According to HSE06, vanadium substituting for zirconium in m-ZrO2 (charge 0, spin 1/2, about C1 symmetry, nucleus: V with 6 O at 1.76 to 2.35 Å, part of the defect and with the most spin) (remark: transition-metal guests' couplings missed their lab check; the orbital term is left out, and may be large) has a weakest principal component of the vanadium-51 hyperfine coupling of 28.1 MHz, an intermediate-magnitude principal value of the ⁵¹V hyperfine tensor of -61.6 MHz, a largest-magnitude principal value of the ⁵¹V hyperfine tensor of -345 MHz and a core spin-polarization contribution to A_iso(⁵¹V) of -254 MHz.